monoclinic LiBaB3S6 (space group Cc) / the study of doping limits (r2SCAN, against HSE06's band edges) / n-type doping limit below the conduction-band bottom 1.16 eV / p-type doping limit above the valence-band top 1.18 eV / lower doping limit 1.16 eV
Hg3TeSe2 (space group Imm2), (130) surface / DFT-r2SCAN / ionization potential 5.3 eV
monoclinic YScO2(O2) (space group Cm) / DFT-r2SCAN / density 4.67 g/cm³ / energy above competing phases 70 meV/atom
tetragonal Ti3WC4(001) surface (space group I4/mmm), sites: 1 / RPA, on RPBE's structures / adsorption energy of OH in the RPA -0.01 eV
Y3TlN (space group Pm-3m) / DFT-r2SCAN / energy of formation -1.1 eV per atom
FeRu (space group Pm-3m) / DFT-r2SCAN / volume 13 Å³ per atom
In2SnTe (space group I-42d) / DFT-HSE06 / theoretical least direct gap 0.32 eV / theoretical band gap with spin-orbit coupling 0.12 eV
Ru2SeS3 (space group P21), In on Ru's site / a hydrogen-like model (on r2SCAN's band mass) (remark: a hydrogen-like estimate) / defect's donor level, below the conduction-band bottom 0.01 eV / defect's deepest level, from the nearer band edge 0.01 eV